First-principles data

Task: estimate the HSE06 ΔSCF on r²SCAN+rVV10 geometries result for a C atom (in C7H9O2Si; bonded to 3 H and O) of the adsorbed product of the step O-SiPh(OMe)2* + H2O → O-SiPh(OH)(OMe)* + MeOH (earlier: SiPh(OMe)3 binds at O-H and loses OMe as MeOH) on α-cristobalite SiO2(101) with 4.9 single silanols per nm² (coverage 0.61 per nm²) (remark: not checked against measurements; the product may have lower forms).
Answer: carbon 1s core-level binding-energy shift relative to C bonded to 3 H and O in gaseous C6H5Si(OCH3)3 -0.13 eV

Task: estimate the PBEsol ΔSCF on r²SCAN+rVV10 geometries result for a C atom (in CHO2; bonded to H and 2 O) of reacted HCOOH (split into CHO2 (on Hf) and H (on N)) on aminated monoclinic HfO2(001), with 3.8 bridging NH2 and 3.8 bridging OH per nm² (coverage 0.95 per nm²) (remark: not checked against measurements; the surface is metastable, as it has a lower form; other products may be lower; less sure, as electrons probably drifted into a level that the hole pulls down).
Answer: C 1s CLS (ref. C bonded to H and 2 O in HCOOH gas) -2.31 eV